crystal & case & theory & remark & result \\
\hline
4H-silicon carbide & Si-site vanadium neighboring antisite Si on the C sublattice, 4H polytype, charge +2, spin 1/2, on the hexagonal site of C and the hexagonal site of Si, about Cs symmetry, nucleus: V with 4 C at 2.14 to 2.39 Å and 6 Si at 2.17 to 2.64 Å, part of the defect and with the most spin & DD-PBE0 on HSE06 geometries & transition-metal guests' couplings missed their lab check; the orbital term is left out, and may be large & isotropic ⁵¹V hyperfine coupling constant -47.8 MHz; dipolar ⁵¹V hyperfine coupling T (A∥ = a$_{iso}$ + 2T) -61.7 MHz \\
hydroxylated wurtzite ZnO(0001), with 5.6 bridging OH per nm² & ordered monolayer of the silanetriol C6H8O3Si (O-H* + R-Si(OH)3 → O-Si(OH)2R* + H2O, R = phenyl), 3.7 molecules per nm², 2 per cell & rev-vdW-DF2 & this kind of calculation missed its lab check; the polar slab has an unscreened field; the silanes aren't cross-linked; protons moved, so the layer isn't quite the equation's product; includes a rearrangement of the surface & height of the monolayer's topmost atom above that of the uncoated surface, excluding hydrogen atoms 5.8 Å \\